DFT results

Calculations on an O monovacancy in monoclinic hafnia (charge +1, spin 1/2, on the O site with 3 Hf at a mean 2.08 Å, about C1 symmetry, nucleus: Hf with 7 O at 2.04 to 2.25 Å, 3.39 Å from the atom with the most spin) with HSE (remark: hardly checked against measurements for such a metal; the orbital term is left out, and may be large; the isotropic part lacks core polarization) yield a Hf-177 isotropic HFCC of 14.5 MHz and an axial part (A∥ − A_iso)/2 of the ¹⁷⁷Hf hyperfine tensor of 0.40 MHz.